Computed values

With DFT-LDA, we obtain for Ge4SSeTe2 (space group Pm) a volume of 23.6 Å³/atom. Calculations on triclinic CoCuAs4 (space group #2) with DFT-LDA yield a volume of 16.6 Å³/atom. Calculations on monoclinic Be2IBr3 (space group #8) with PET-OMat-S+D3(BJ) (machine-learned potential) yield a volume of 28.5 Å³/atom. Calculations on SiGe (space group Pmma) (4 + 4 superlattice) with SevenNet-0 (machine-learned potential) yield a volume of 21.9 Å³/atom.